Simulation summary

Compound; Space group; Theory; Electron effective mass m* [m_e]
tetragonal K4CdV5O15Cl; No. 75; r2SCAN; 11.00
monoclinic HfCl2F2; No. 13; r2SCAN+rVV10; 2.70
rhombohedral Ac2H4Te; No. 166; r2SCAN; 1.10
K3YBi2Se6; C2/m; r2SCAN+rVV10; 0.51
monoclinic KThF5; No. 15; r2SCAN; 19.00
monoclinic C6H16Cl2N2O3; No. 4; r2SCAN+rVV10; 19.00
RbC6HO4Cl2·2H2O; P21/c; r2SCAN+rVV10; 3.20
monoclinic VICl; No. 12; r2SCAN+U+rVV10; 2.70
Cs4CdSb2Cl12; R-3m; r2SCAN+rVV10; 0.56
C13H21ClO4; P-1; r2SCAN+rVV10; 11.00
triclinic BaYMnS4; No. 2; r2SCAN; 1.70
cubic Tl2MnGeF6; No. 225; r2SCAN+U; 0.96
triclinic TlAgSn2Cl6; No. 1; r2SCAN+rVV10; 0.90
monoclinic C16H20O2P2; No. 14; r2SCAN+rVV10; 6.30
orthorhombic GaTa2V2Se8; No. 44; r2SCAN; 1.20
triclinic C16H18ClN3O2; No. 2; r2SCAN+rVV10; 33.00
Tl3LaY2Se6; C2/m; r2SCAN+rVV10; 0.97
monoclinic NaMoO(PO4); No. 15; r2SCAN+U; 0.62
rhombohedral UOSeBr; No. 160; r2SCAN+rVV10; 3.30
cubic perovskite SrSnO3; -; r2SCAN; 0.23
cubic TlAg3ZrTe4; No. 215; r2SCAN+rVV10; 0.89
tetragonal Hg2CdZnS4; No. 121; r2SCAN; 0.11
orthorhombic Ba2Y(CO3)2F3; No. 60; r2SCAN; 4.00
monoclinic Y2MgMnO6; No. 12; r2SCAN+U; 5.90